Calculated properties

the gas-phase reaction Nb(SiH3)F4 → NbF4 + SiH3; PBE0-D3(BJ); Nb-Si bond length to the leaving ligand in the reactant: 2.645 Å; overall Wiberg-Mayer bond order between the leaving ligand and the rest of the complex: 0.91; relaxed force constant of the bond that breaks: 127 N/m; net charge on the dissociating ligand in the undissociated reactant from Bader analysis: 0.01 e; De to unrelaxed fragments: 210 kJ/mol